Relaxed structures from a DFT study of P on C's site at the Si core of the basal 30° Shockley partial in SiC (P63mc)

They can include metastable forms and reference structures, such as a clean host or a free molecule. Learned potentials proposed many of the starting structures, and made any amorphous part.

The defect in the perfect supercell (C447PSi448, net moment 1 μB), relaxed in r2SCAN:
896
Lattice="18.6574 -20.1532 -1.5388 18.6574 20.1532 1.5388 0 0 12.3107" pbc="T T T"
Si 17.758 -17.618 0
C 17.765 -15.73 -0.001
Si 15.986 -15.108 0
Si 21.326 -15.107 -0.001
C 15.99 -13.221 0
C 21.324 -13.221 0
Si 14.212 -12.592 0
Si 19.546 -12.59 0
Si 24.879 -12.591 0
C 14.214 -10.698 0
C 19.546 -10.697 0
C 24.878 -10.698 0
Si 10.661 -10.077 0
Si 15.991 -10.074 0
Si 21.324 -10.074 0
Si 26.654 -10.076 0
C 10.662 -8.189 0
C 15.992 -8.186 0
C 21.323 -8.186 0
C 26.653 -8.188 0
Si 7.111 -7.562 -0.001
Si 12.439 -7.557 0
Si 17.769 -7.556 0
Si 23.1 -7.557 0
Si 28.429 -7.558 0
C 7.112 -5.667 -0.001
C 12.44 -5.663 0
C 17.769 -5.662 0
C 23.099 -5.662 0
C 28.429 -5.664 0
Si 5.339 -5.048 -0.002
Si 10.664 -5.04 0
Si 15.993 -5.038 0
Si 21.322 -5.038 0
Si 26.652 -5.039 0
Si 31.98 -5.042 -0.001
C 5.339 -3.156 0
C 10.666 -3.151 0
C 15.994 -3.15 0
C 21.323 -3.15 0
C 26.651 -3.151 0.001
C 31.981 -3.151 0
Si 3.568 -2.531 -0.003
Si 8.891 -2.52 -0.001
Si 14.218 -2.519 0
Si 19.546 -2.52 0
Si 24.875 -2.52 0
Si 30.202 -2.52 0
C 3.606 -0.627 -0.025
C 8.894 -0.625 -0.001
C 14.219 -0.625 0
C 19.546 -0.626 0
C 24.874 -0.626 0.001
C 30.201 -0.625 0.001
C 35.489 -0.627 -0.025
Si 10.67 0 -0.001
Si 15.995 -0.002 0
Si 21.322 -0.002 0
Si 26.649 -0.001 0.001
Si 31.973 0.001 0
Si 20.438 -17.618 1.546
C 15.1 -15.734 1.539
C 20.434 -15.73 1.539
Si 18.654 -15.106 1.54
C 13.324 -13.225 1.539
C 18.656 -13.221 1.539
C 23.991 -13.22 1.54
Si 16.878 -12.589 1.539
Si 22.213 -12.59 1.539
C 11.549 -10.7 1.539
C 16.88 -10.697 1.539
C 22.212 -10.698 1.539
Si 13.326 -10.075 1.539
Si 18.657 -10.073 1.539
Si 23.989 -10.075 1.539
C 7.998 -8.192 1.539
C 13.327 -8.187 1.539
C 18.658 -8.186 1.539
C 23.988 -8.187 1.539
C 29.318 -8.189 1.539
Si 9.775 -7.559 1.539
Si 15.104 -7.556 1.539
Si 20.434 -7.555 1.539
Si 25.765 -7.557 1.539
C 9.776 -5.665 1.538
C 15.104 -5.662 1.539
C 20.434 -5.662 1.539
C 25.764 -5.663 1.539
C 31.094 -5.664 1.539
Si 8.001 -5.043 1.538
Si 13.328 -5.039 1.539
Si 18.658 -5.038 1.539
Si 23.987 -5.039 1.539
Si 29.316 -5.04 1.539
C 8.003 -3.153 1.539
C 13.329 -3.151 1.539
C 18.658 -3.15 1.539
C 23.987 -3.151 1.539
C 29.316 -3.151 1.539
Si 6.23 -2.522 1.539
Si 11.554 -2.52 1.539
Si 16.882 -2.519 1.539
Si 22.21 -2.519 1.539
Si 27.539 -2.52 1.539
Si 32.866 -2.519 1.539
P 0.892 -0.618 1.541
C 6.237 -0.625 1.539
C 11.555 -0.625 1.539
C 16.882 -0.625 1.539
C 22.21 -0.625 1.539
C 27.538 -0.625 1.54
C 32.866 -0.624 1.54
Si 8.014 0.001 1.539
Si 13.332 -0.002 1.539
Si 18.659 -0.002 1.539
Si 23.986 -0.002 1.539
Si 29.313 0 1.54
Si 34.634 0.007 1.54
Si 2.922 0.093 1.539
C 2.698 1.937 1.539
C 8.005 1.89 1.539
C 13.33 1.887 1.539
C 18.658 1.886 1.539
C 23.986 1.887 1.539
C 29.314 1.888 1.539
C 34.644 1.892 1.539
Si 9.782 2.52 1.539
Si 15.107 2.517 1.539
Si 20.435 2.516 1.539
Si 25.763 2.517 1.539
Si 31.09 2.519 1.539
Si 4.479 2.551 1.539
C 4.454 4.434 1.538
C 9.776 4.414 1.538
C 15.105 4.411 1.538
C 20.434 4.411 1.538
C 25.764 4.412 1.539
C 31.093 4.414 1.539
Si 8.001 5.041 1.538
Si 13.328 5.035 1.538
Si 18.658 5.033 1.539
Si 23.987 5.035 1.539
Si 29.316 5.038 1.539
C 7.998 6.929 1.539
C 13.327 6.924 1.539
C 18.657 6.922 1.539
C 23.988 6.923 1.539
C 29.317 6.926 1.539
Si 11.55 7.556 1.539
Si 16.88 7.551 1.539
Si 22.211 7.552 1.539
Si 27.541 7.556 1.539
C 16.88 9.446 1.539
C 22.212 9.446 1.538
C 11.55 9.451 1.539
C 27.542 9.451 1.539
Si 13.326 10.072 1.539
Si 18.657 10.066 1.538
Si 23.99 10.069 1.538
C 13.325 11.962 1.539
C 18.656 11.954 1.537
C 23.991 11.957 1.536
Si 15.101 12.589 1.539
Si 20.435 12.578 1.536
C 15.101 14.486 1.538
C 20.434 14.473 1.536
Si 18.645 15.065 1.521
C 18.641 16.951 1.514
Si 16.869 17.622 1.532
C 18.641 -18.216 1.564
Si 17.75 -17.601 3.103
C 17.76 -15.718 3.085
Si 15.983 -15.103 3.08
Si 21.324 -15.108 3.079
C 15.988 -13.219 3.078
C 21.323 -13.221 3.078
Si 14.211 -12.591 3.078
Si 19.546 -12.589 3.078
Si 24.879 -12.592 3.079
C 14.214 -10.698 3.078
C 19.546 -10.697 3.078
C 24.878 -10.699 3.079
Si 10.661 -10.077 3.078
Si 15.991 -10.074 3.078
Si 21.324 -10.074 3.078
Si 26.654 -10.076 3.078
C 10.662 -8.189 3.078
C 15.992 -8.186 3.078
C 21.323 -8.186 3.078
C 26.653 -8.188 3.078
Si 7.111 -7.563 3.078
Si 12.439 -7.557 3.078
Si 17.769 -7.556 3.078
Si 23.1 -7.556 3.078
Si 28.429 -7.559 3.078
C 7.112 -5.667 3.078
C 12.44 -5.663 3.078
C 17.769 -5.662 3.077
C 23.099 -5.662 3.077
C 28.429 -5.664 3.077
Si 5.338 -5.048 3.079
Si 10.664 -5.04 3.078
Si 15.993 -5.038 3.077
Si 21.323 -5.038 3.077
Si 26.652 -5.039 3.077
Si 31.98 -5.042 3.078
C 5.339 -3.156 3.078
C 10.666 -3.151 3.078
C 15.994 -3.15 3.078
C 21.323 -3.15 3.078
C 26.651 -3.151 3.078
C 31.981 -3.151 3.078
Si 3.568 -2.531 3.081
Si 8.891 -2.52 3.078
Si 14.218 -2.52 3.078
Si 19.546 -2.519 3.078
Si 24.875 -2.52 3.078
Si 30.202 -2.52 3.078
C 3.606 -0.627 3.105
C 8.894 -0.625 3.079
C 14.219 -0.626 3.078
C 19.546 -0.626 3.078
C 24.874 -0.626 3.078
C 30.201 -0.625 3.079
C 35.489 -0.628 3.105
Si 5.377 0.005 3.094
Si 10.67 0 3.079
Si 15.995 -0.002 3.078
Si 21.322 -0.002 3.078
Si 26.649 -0.001 3.078
Si 31.973 0.002 3.079
C 5.345 1.894 3.08
C 10.667 1.888 3.078
C 15.994 1.886 3.078
C 21.323 1.886 3.078
C 26.65 1.887 3.078
C 31.979 1.889 3.079
Si 7.121 2.525 3.081
Si 12.443 2.518 3.078
Si 17.77 2.517 3.078
Si 23.098 2.517 3.078
Si 28.426 2.519 3.078
Si 33.751 2.526 3.082
C 7.113 4.418 3.078
C 12.44 4.413 3.078
C 17.769 4.411 3.077
C 23.099 4.412 3.077
C 28.428 4.414 3.078
Si 5.338 5.048 3.08
Si 10.664 5.037 3.078
Si 15.993 5.034 3.077
Si 21.322 5.034 3.077
Si 26.651 5.036 3.078
Si 31.979 5.041 3.078
C 10.662 6.926 3.078
C 15.992 6.922 3.078
C 21.323 6.922 3.078
C 26.653 6.925 3.078
Si 8.886 7.559 3.078
Si 14.215 7.554 3.078
Si 19.546 7.551 3.078
Si 24.876 7.554 3.078
Si 30.205 7.559 3.078
C 14.214 9.448 3.078
C 19.546 9.446 3.078
C 24.877 9.448 3.078
C 8.885 9.453 3.078
Si 10.662 10.075 3.078
Si 15.99 10.068 3.078
Si 21.324 10.066 3.078
Si 26.654 10.073 3.078
C 15.989 11.956 3.078
C 21.326 11.955 3.078
Si 12.437 12.593 3.078
Si 17.765 12.578 3.078
Si 23.108 12.578 3.078
C 17.764 14.472 3.077
C 23.115 14.469 3.077
Si 15.988 15.105 3.077
Si 21.344 15.065 3.077
C 15.99 17.002 3.078
C 21.353 16.951 3.078
Si 19.546 17.376 3.078
Si 37.186 0.094 3.293
C 18.652 -18.258 4.622
Si 20.431 -17.627 4.621
C 15.097 -15.733 4.618
C 20.432 -15.734 4.615
Si 18.655 -15.102 4.62
C 13.324 -13.224 4.617
C 18.657 -13.218 4.618
C 23.989 -13.225 4.617
Si 16.879 -12.589 4.617
Si 22.213 -12.591 4.617
C 11.549 -10.7 4.617
C 16.88 -10.696 4.617
C 22.212 -10.698 4.617
Si 13.326 -10.075 4.617
Si 18.658 -10.073 4.617
Si 23.989 -10.075 4.617
C 7.998 -8.191 4.617
C 13.327 -8.187 4.617
C 18.657 -8.186 4.617
C 23.988 -8.187 4.617
C 29.318 -8.19 4.617
Si 9.775 -7.559 4.617
Si 15.104 -7.556 4.617
Si 20.434 -7.555 4.617
Si 25.765 -7.557 4.617
C 9.775 -5.664 4.617
C 15.104 -5.662 4.616
C 20.434 -5.662 4.616
C 25.764 -5.663 4.616
C 31.093 -5.665 4.616
Si 8 -5.042 4.617
Si 13.328 -5.039 4.616
Si 18.658 -5.038 4.616
Si 23.987 -5.039 4.616
Si 29.315 -5.041 4.616
C 8.002 -3.153 4.617
C 13.329 -3.151 4.617
C 18.658 -3.15 4.616
C 23.987 -3.151 4.616
C 29.315 -3.152 4.617
Si 6.229 -2.522 4.619
Si 11.554 -2.52 4.617
Si 16.882 -2.519 4.617
Si 22.21 -2.519 4.617
Si 27.538 -2.52 4.617
Si 32.863 -2.522 4.62
C 6.243 -0.626 4.629
C 11.556 -0.625 4.617
C 16.883 -0.625 4.617
C 22.21 -0.625 4.617
C 27.537 -0.625 4.617
C 32.849 -0.625 4.627
Si 2.675 0.006 4.626
Si 8.015 0 4.622
Si 13.332 -0.002 4.617
Si 18.659 -0.002 4.617
Si 23.986 -0.002 4.617
Si 29.312 -0.001 4.617
Si 34.611 0.006 4.642
C 2.667 1.891 4.617
C 8.005 1.889 4.618
C 13.331 1.887 4.617
C 18.658 1.886 4.617
C 23.986 1.887 4.617
C 29.314 1.888 4.617
C 34.637 1.896 4.623
Si 4.452 2.524 4.618
Si 9.781 2.519 4.618
Si 15.107 2.517 4.617
Si 20.435 2.516 4.617
Si 25.762 2.517 4.617
Si 31.09 2.521 4.617
C 4.443 4.418 4.615
C 9.776 4.414 4.617
C 15.105 4.411 4.616
C 20.434 4.411 4.616
C 25.763 4.412 4.616
C 31.092 4.415 4.616
Si 8 5.04 4.617
Si 13.328 5.035 4.616
Si 18.658 5.033 4.616
Si 23.987 5.035 4.616
Si 29.315 5.038 4.616
C 7.998 6.928 4.617
C 13.327 6.924 4.617
C 18.657 6.922 4.617
C 23.988 6.923 4.617
C 29.317 6.927 4.617
Si 11.551 7.556 4.617
Si 16.88 7.551 4.617
Si 22.211 7.552 4.617
Si 27.54 7.556 4.617
C 16.88 9.446 4.617
C 22.212 9.446 4.617
C 11.55 9.451 4.617
C 27.542 9.451 4.617
Si 13.326 10.072 4.617
Si 18.657 10.066 4.618
Si 23.99 10.069 4.618
C 13.325 11.962 4.617
C 18.656 11.954 4.618
C 23.991 11.957 4.619
Si 15.101 12.589 4.617
Si 20.436 12.578 4.619
C 15.101 14.486 4.617
C 20.434 14.473 4.618
Si 18.645 15.065 4.633
C 18.64 16.95 4.642
Si 16.869 17.622 4.624
C 0.889 -0.627 4.665
Si 17.763 -17.622 6.155
C 17.763 -15.73 6.155
Si 15.986 -15.107 6.155
Si 21.323 -15.111 6.155
C 15.99 -13.22 6.156
C 21.323 -13.223 6.155
Si 14.212 -12.591 6.156
Si 19.547 -12.588 6.155
Si 24.878 -12.594 6.155
C 14.214 -10.698 6.156
C 19.547 -10.695 6.156
C 24.877 -10.7 6.156
Si 10.661 -10.077 6.156
Si 15.991 -10.073 6.156
Si 21.324 -10.073 6.155
Si 26.654 -10.077 6.156
C 10.662 -8.189 6.156
C 15.992 -8.186 6.155
C 21.323 -8.186 6.155
C 26.653 -8.188 6.155
Si 7.109 -7.56 6.155
Si 12.439 -7.557 6.155
Si 17.769 -7.555 6.155
Si 23.1 -7.556 6.155
Si 28.429 -7.559 6.155
C 7.108 -5.665 6.155
C 12.44 -5.663 6.155
C 17.769 -5.662 6.155
C 23.099 -5.662 6.155
C 28.428 -5.664 6.155
Si 5.333 -5.042 6.155
Si 10.664 -5.04 6.155
Si 15.993 -5.038 6.155
Si 21.323 -5.038 6.155
Si 26.651 -5.039 6.155
Si 31.978 -5.043 6.156
C 5.333 -3.151 6.155
C 10.666 -3.152 6.156
C 15.994 -3.15 6.155
C 21.323 -3.15 6.155
C 26.651 -3.151 6.155
C 31.978 -3.153 6.157
Si 3.557 -2.52 6.157
Si 8.891 -2.52 6.156
Si 14.218 -2.519 6.155
Si 19.546 -2.52 6.155
Si 24.874 -2.52 6.155
Si 30.2 -2.52 6.157
C 3.56 -0.625 6.157
C 8.896 -0.626 6.159
C 14.219 -0.625 6.155
C 19.546 -0.626 6.155
C 24.873 -0.626 6.155
C 30.195 -0.626 6.158
C 35.529 -0.625 6.163
Si 5.34 0.002 6.159
Si 10.671 -0.001 6.157
Si 15.995 -0.002 6.155
Si 21.322 -0.002 6.156
Si 26.648 -0.001 6.155
Si 31.965 0.002 6.162
Si 37.305 0.006 6.186
C 5.335 1.889 6.155
C 10.668 1.887 6.156
C 15.995 1.886 6.155
C 21.322 1.886 6.155
C 26.65 1.887 6.155
C 31.974 1.89 6.158
Si 7.113 2.521 6.155
Si 12.443 2.518 6.156
Si 17.77 2.517 6.155
Si 23.098 2.517 6.155
Si 28.424 2.519 6.155
Si 33.746 2.528 6.159
C 7.109 4.415 6.155
C 12.44 4.413 6.155
C 17.77 4.411 6.155
C 23.099 4.411 6.155
C 28.427 4.414 6.155
Si 5.333 5.04 6.155
Si 10.664 5.037 6.155
Si 15.993 5.034 6.155
Si 21.322 5.034 6.155
Si 26.651 5.036 6.155
Si 31.977 5.042 6.156
C 10.662 6.926 6.155
C 15.992 6.923 6.155
C 21.323 6.922 6.156
C 26.652 6.925 6.155
Si 8.886 7.558 6.156
Si 14.215 7.554 6.155
Si 19.546 7.551 6.156
Si 24.876 7.554 6.156
Si 30.204 7.559 6.156
C 14.214 9.448 6.156
C 19.547 9.445 6.156
C 24.877 9.448 6.157
C 8.885 9.452 6.156
Si 10.661 10.075 6.156
Si 15.99 10.068 6.156
Si 21.324 10.067 6.157
Si 26.654 10.074 6.156
C 15.988 11.956 6.156
C 21.324 11.956 6.157
Si 12.437 12.593 6.155
Si 17.764 12.577 6.161
Si 23.101 12.589 6.156
C 17.759 14.468 6.167
C 23.1 14.486 6.154
Si 15.985 15.104 6.159
Si 21.323 15.105 6.155
C 15.985 16.996 6.16
C 21.322 17.002 6.154
Si 19.543 17.622 6.165
C 18.652 -18.258 7.689
Si 20.431 -17.627 7.689
C 15.097 -15.733 7.692
C 20.432 -15.734 7.694
Si 18.655 -15.102 7.689
C 13.324 -13.224 7.694
C 18.657 -13.218 7.693
C 23.989 -13.225 7.694
Si 16.879 -12.588 7.694
Si 22.213 -12.591 7.693
C 11.549 -10.7 7.695
C 16.88 -10.696 7.694
C 22.212 -10.698 7.694
Si 13.326 -10.075 7.694
Si 18.658 -10.073 7.695
Si 23.989 -10.075 7.694
C 7.997 -8.19 7.694
C 13.327 -8.187 7.694
C 18.658 -8.186 7.694
C 23.988 -8.187 7.694
C 29.317 -8.19 7.694
Si 9.774 -7.558 7.694
Si 15.104 -7.556 7.694
Si 20.434 -7.555 7.694
Si 25.765 -7.557 7.694
C 9.774 -5.664 7.694
C 15.105 -5.662 7.694
C 20.434 -5.662 7.694
C 25.764 -5.663 7.694
C 31.091 -5.666 7.694
Si 7.998 -5.041 7.694
Si 13.328 -5.039 7.694
Si 18.658 -5.038 7.694
Si 23.987 -5.039 7.694
Si 29.314 -5.041 7.694
C 7.999 -3.152 7.694
C 13.33 -3.151 7.694
C 18.658 -3.15 7.694
C 23.987 -3.151 7.694
C 29.314 -3.152 7.695
Si 6.224 -2.52 7.694
Si 11.555 -2.52 7.694
Si 16.882 -2.519 7.694
Si 22.21 -2.519 7.694
Si 27.537 -2.52 7.694
Si 32.865 -2.521 7.695
C 0.891 -0.627 7.695
C 6.227 -0.626 7.695
C 11.558 -0.625 7.694
C 16.883 -0.625 7.694
C 22.21 -0.625 7.694
C 27.534 -0.625 7.695
C 32.862 -0.625 7.695
Si 2.672 0.002 7.695
Si 8.005 -0.001 7.694
Si 13.333 -0.002 7.694
Si 18.659 -0.002 7.694
Si 23.986 -0.002 7.694
Si 29.308 0 7.695
Si 34.635 0.003 7.695
C 2.666 1.889 7.694
C 8.001 1.888 7.694
C 13.331 1.887 7.694
C 18.659 1.886 7.694
C 23.986 1.887 7.694
C 29.311 1.888 7.695
C 34.642 1.893 7.695
Si 4.446 2.518 7.694
Si 9.779 2.519 7.694
Si 15.107 2.517 7.694
Si 20.435 2.516 7.694
Si 25.763 2.517 7.694
Si 31.085 2.521 7.695
C 4.442 4.414 7.693
C 9.775 4.413 7.694
C 15.105 4.411 7.694
C 20.434 4.411 7.694
C 25.763 4.412 7.694
C 31.09 4.416 7.694
Si 7.999 5.039 7.694
Si 13.329 5.036 7.694
Si 18.658 5.033 7.694
Si 23.987 5.035 7.694
Si 29.314 5.039 7.694
C 7.997 6.927 7.694
C 13.327 6.924 7.694
C 18.657 6.922 7.694
C 23.988 6.923 7.694
C 29.316 6.927 7.694
Si 11.551 7.556 7.694
Si 16.881 7.552 7.694
Si 22.211 7.552 7.695
Si 27.54 7.557 7.694
C 16.881 9.447 7.695
C 22.212 9.447 7.695
C 11.55 9.45 7.694
C 27.542 9.451 7.695
Si 13.326 10.072 7.695
Si 18.658 10.067 7.695
Si 23.989 10.072 7.695
C 13.324 11.961 7.695
C 18.658 11.955 7.696
C 23.989 11.962 7.695
Si 15.1 12.588 7.695
Si 20.434 12.588 7.695
C 15.098 14.484 7.695
C 20.433 14.486 7.694
Si 18.653 15.104 7.698
C 18.651 16.995 7.697
Si 16.873 17.63 7.698
Si 17.75 -17.601 9.209
C 17.76 -15.718 9.224
Si 15.983 -15.103 9.23
Si 21.324 -15.108 9.23
C 15.988 -13.219 9.233
C 21.323 -13.221 9.232
Si 14.211 -12.591 9.233
Si 19.546 -12.589 9.232
Si 24.879 -12.592 9.231
C 14.214 -10.698 9.233
C 19.546 -10.697 9.233
C 24.877 -10.699 9.232
Si 10.661 -10.077 9.233
Si 15.992 -10.074 9.233
Si 21.324 -10.074 9.233
Si 26.654 -10.076 9.233
C 10.662 -8.189 9.233
C 15.992 -8.186 9.233
C 21.323 -8.186 9.233
C 26.653 -8.188 9.233
Si 7.109 -7.56 9.233
Si 12.439 -7.557 9.233
Si 17.769 -7.556 9.233
Si 23.1 -7.556 9.233
Si 28.429 -7.559 9.233
C 7.108 -5.665 9.232
C 12.44 -5.663 9.232
C 17.769 -5.662 9.233
C 23.099 -5.662 9.233
C 28.428 -5.664 9.233
Si 5.333 -5.042 9.232
Si 10.664 -5.04 9.232
Si 15.993 -5.038 9.233
Si 21.323 -5.038 9.233
Si 26.651 -5.039 9.233
Si 31.978 -5.043 9.232
C 5.333 -3.151 9.233
C 10.665 -3.151 9.232
C 15.994 -3.15 9.233
C 21.323 -3.15 9.233
C 26.651 -3.151 9.233
C 31.978 -3.153 9.232
Si 3.557 -2.52 9.232
Si 8.891 -2.52 9.232
Si 14.218 -2.52 9.233
Si 19.546 -2.519 9.233
Si 24.874 -2.52 9.233
Si 30.2 -2.52 9.233
C 3.56 -0.625 9.233
C 8.896 -0.626 9.23
C 14.219 -0.626 9.233
C 19.546 -0.626 9.233
C 24.873 -0.626 9.234
C 30.195 -0.626 9.232
C 35.529 -0.625 9.228
Si 5.34 0.002 9.23
Si 10.671 -0.001 9.232
Si 15.995 -0.002 9.233
Si 21.322 -0.002 9.233
Si 26.648 -0.001 9.234
Si 31.965 0.002 9.228
Si 37.304 0.006 9.204
C 5.335 1.889 9.233
C 10.668 1.888 9.232
C 15.995 1.886 9.233
C 21.323 1.886 9.233
C 26.649 1.887 9.234
C 31.974 1.89 9.232
Si 7.113 2.521 9.233
Si 12.443 2.518 9.232
Si 17.77 2.517 9.233
Si 23.098 2.517 9.233
Si 28.424 2.52 9.234
Si 33.746 2.528 9.23
C 7.109 4.415 9.232
C 12.44 4.413 9.232
C 17.769 4.411 9.233
C 23.099 4.411 9.233
C 28.427 4.414 9.233
Si 5.333 5.04 9.232
Si 10.664 5.037 9.232
Si 15.993 5.034 9.233
Si 21.322 5.034 9.233
Si 26.651 5.036 9.233
Si 31.977 5.042 9.232
C 10.662 6.926 9.233
C 15.992 6.923 9.233
C 21.323 6.922 9.233
C 26.652 6.925 9.233
Si 8.886 7.558 9.232
Si 14.216 7.554 9.233
Si 19.546 7.551 9.233
Si 24.876 7.555 9.233
Si 30.205 7.559 9.233
C 14.215 9.449 9.233
C 19.547 9.445 9.233
C 24.877 9.45 9.233
C 8.885 9.452 9.233
Si 10.661 10.075 9.233
Si 15.992 10.069 9.233
Si 21.324 10.07 9.233
Si 26.654 10.074 9.233
C 15.991 11.958 9.233
C 21.324 11.96 9.233
Si 12.435 12.592 9.233
Si 17.767 12.586 9.233
Si 23.101 12.591 9.233
C 17.764 14.482 9.233
C 23.099 14.489 9.232
Si 15.986 15.107 9.233
Si 21.322 15.11 9.232
C 15.985 16.997 9.233
C 21.322 17.002 9.233
Si 19.544 17.629 9.233
C 18.641 -18.216 10.748
C 0.889 -0.627 10.726
Si 34.611 0.005 10.748
Si 20.438 -17.618 10.764
C 15.1 -15.734 10.771
C 20.433 -15.73 10.77
Si 18.654 -15.106 10.769
C 13.325 -13.225 10.772
C 18.656 -13.221 10.771
C 23.991 -13.22 10.77
Si 16.878 -12.59 10.772
Si 22.213 -12.59 10.771
C 11.549 -10.7 10.772
C 16.88 -10.697 10.772
C 22.212 -10.697 10.772
Si 13.326 -10.075 10.772
Si 18.657 -10.073 10.772
Si 23.989 -10.075 10.772
C 7.998 -8.191 10.771
C 13.327 -8.187 10.772
C 18.658 -8.186 10.772
C 23.988 -8.187 10.772
C 29.318 -8.19 10.772
Si 9.775 -7.559 10.772
Si 15.104 -7.556 10.772
Si 20.434 -7.556 10.772
Si 25.765 -7.557 10.772
C 9.775 -5.664 10.771
C 15.104 -5.662 10.772
C 20.434 -5.662 10.772
C 25.764 -5.663 10.772
C 31.093 -5.665 10.772
Si 8 -5.042 10.77
Si 13.328 -5.039 10.771
Si 18.658 -5.038 10.772
Si 23.987 -5.039 10.772
Si 29.315 -5.041 10.772
C 8.002 -3.153 10.771
C 13.329 -3.151 10.772
C 18.658 -3.15 10.772
C 23.987 -3.151 10.772
C 29.315 -3.152 10.772
Si 6.229 -2.522 10.769
Si 11.554 -2.52 10.771
Si 16.882 -2.52 10.772
Si 22.21 -2.52 10.772
Si 27.538 -2.52 10.772
Si 32.863 -2.522 10.769
C 6.243 -0.626 10.761
C 11.556 -0.625 10.771
C 16.883 -0.625 10.772
C 22.21 -0.625 10.772
C 27.537 -0.625 10.773
C 32.849 -0.625 10.764
Si 2.675 0.006 10.764
Si 8.015 0 10.767
Si 13.332 -0.002 10.772
Si 18.659 -0.002 10.772
Si 23.986 -0.002 10.773
Si 29.312 -0.001 10.772
C 2.667 1.891 10.771
C 8.005 1.888 10.77
C 13.331 1.887 10.771
C 18.658 1.886 10.772
C 23.986 1.887 10.772
C 29.314 1.888 10.773
C 34.638 1.896 10.766
Si 4.452 2.524 10.77
Si 9.781 2.519 10.77
Si 15.107 2.517 10.772
Si 20.435 2.516 10.772
Si 25.762 2.517 10.772
Si 31.09 2.521 10.772
C 4.443 4.418 10.772
C 9.776 4.414 10.771
C 15.105 4.411 10.771
C 20.434 4.411 10.772
C 25.763 4.412 10.772
C 31.092 4.415 10.772
Si 8 5.04 10.77
Si 13.328 5.036 10.771
Si 18.658 5.033 10.771
Si 23.987 5.035 10.772
Si 29.315 5.038 10.772
C 7.998 6.928 10.771
C 13.327 6.924 10.772
C 18.657 6.922 10.772
C 23.988 6.923 10.772
C 29.317 6.927 10.772
Si 11.55 7.556 10.772
Si 16.881 7.552 10.772
Si 22.211 7.552 10.771
Si 27.54 7.557 10.772
C 16.881 9.447 10.772
C 22.212 9.447 10.771
C 11.55 9.45 10.772
C 27.542 9.451 10.772
Si 13.326 10.072 10.772
Si 18.658 10.067 10.771
Si 23.989 10.072 10.772
C 13.324 11.961 10.772
C 18.658 11.955 10.77
C 23.989 11.962 10.771
Si 15.1 12.588 10.771
Si 20.434 12.588 10.771
C 15.098 14.484 10.77
C 20.432 14.486 10.771
Si 18.654 15.103 10.768
C 18.651 16.995 10.769
Si 16.873 17.63 10.769
Si 37.187 0.094 12.098
Si 5.377 0.005 12.295
C 5.345 1.894 12.308
C 10.667 1.888 12.31
C 15.994 1.886 12.311
C 21.322 1.886 12.311
C 26.651 1.887 12.311
C 31.979 1.889 12.311
Si 7.121 2.525 12.307
Si 12.443 2.518 12.31
Si 17.77 2.517 12.311
Si 23.098 2.517 12.311
Si 28.426 2.519 12.311
Si 33.751 2.526 12.307
C 7.113 4.418 12.309
C 12.44 4.413 12.31
C 17.769 4.411 12.31
C 23.099 4.411 12.311
C 28.428 4.414 12.311
Si 5.338 5.048 12.306
Si 10.664 5.037 12.31
Si 15.993 5.034 12.31
Si 21.322 5.034 12.31
Si 26.651 5.036 12.311
Si 31.979 5.041 12.31
C 10.662 6.926 12.31
C 15.992 6.923 12.311
C 21.323 6.922 12.31
C 26.653 6.925 12.311
Si 8.886 7.559 12.31
Si 14.215 7.554 12.311
Si 19.546 7.551 12.31
Si 24.876 7.554 12.31
Si 30.205 7.559 12.311
C 14.214 9.448 12.311
C 19.547 9.445 12.31
C 24.878 9.448 12.31
C 8.885 9.453 12.311
Si 10.661 10.075 12.311
Si 15.99 10.068 12.311
Si 21.324 10.067 12.31
Si 26.654 10.073 12.31
C 15.988 11.956 12.31
C 21.324 11.956 12.309
Si 12.437 12.593 12.311
Si 17.764 12.577 12.305
Si 23.101 12.589 12.31
C 17.759 14.468 12.298
C 23.1 14.486 12.31
Si 15.985 15.104 12.306
Si 21.323 15.105 12.309
C 15.985 16.996 12.306
C 21.322 17.002 12.312
Si 19.543 17.622 12.302
